DFT (r2SCAN) gives cleavage through a sheet of V on Rh sites in the (111) plane of Rh (Fm-3m) (4.0 V per nm² or 1 per 4 primitive cells of the plane, neutral cell, cut between atomic planes 2.19 Å apart, with V in the crystal before cleaving) (remark: r2SCAN probably overstates the clean faces' magnetism) a net Bader charge of vanadium of 1.27 e, a shortest V-Rh interatomic distance of 2.646 angstrom and an elongation along the sheet normal of 0.00 angstrom.
DFT (r2SCAN) predicts that V migration by the vacancy mechanism in OsAl (Pm-3m) (starting from V on Os's site and a vacancy of Os, whose lowest pair has V moved to Al's site) has a vanadium Bader net charge in the minimum-energy state of 1.20 e, a m_V, lowest-energy state of 0 μB, a relaxation volume in the lowest-energy state of 0.0 Å3, a closest V-Os contact in the lowest-energy structure of 2.48 angstrom and a closest V-Al contact in the lowest-energy structure of 2.67 angstrom.
DFT (r2SCAN) gives an excess V atom in non-crystalline Ru50Zr50 (relaxed from the largest voids, site-averaged) (remark: a learned potential made the glass) a Bader partial charge of vanadium at the transition state of the lowest-activation-energy hop of 0.46 e, a V_Bader(V) at the lowest-barrier saddle point of 13.0 Å3, an on-site magnetic moment of vanadium at the saddle point of the lowest-activation-energy hop of 0.5 μB and a nearest-neighbour distance of V at the saddle point of the lowest-barrier hop of 2.24 angstrom.